Q: What does HSE06 give for glassy SiO2-Sc2O3-La2O3 (18 mol% Sc2O3 and 15.3 mol% La2O3, balance SiO2) (remark: a learned potential made the glass)?
A: The calculated gap with tail states is 5.738 eV.

Q: What does r²SCAN+rVV10 give for amorphous Hf66Al23Mg11 oxide (remark: a learned potential made the glass)?
A: The harmonic heat capacity (500 K) is 0.393 J/(g K) and the harmonic heat capacity (600 K) is 0.407 J/(g K).